crystal  space group  theory  formation energy [eV per atom]
Pt3Ag  Pmmm  PET-OMAD-S (machine-learned potential)  0.05